- Bi2Se [P-3m1], -2.4% biaxial strain in the (10-10) plane: GFN1-xTB (tight binding) average volume per atom 28.0 A^3/atom
- hexagonal delafossite YCuO2: DFT (PBEsol) average volume per atom 15.0 A^3/atom